First-principles data

| Formula | Case | Method | Remark | Segregation energy from substitutional solution in the NiAl bulk (negative when the solute is bound) [eV] |
|---|---|---|---|---|
| Cl substituting for Al at the Σ9 (221)[1-10] symmetric tilt grain boundary in CsCl-type NiAl | substituting for Al 0.2 Å from the boundary plane, one solute atom per 0.74 nm² | r2SCAN | not checked against measurements | -1.60 |